DFT-r2SCAN predicts that InAu₆Zr in C2/m has a volume of 18.3 Å3/atom.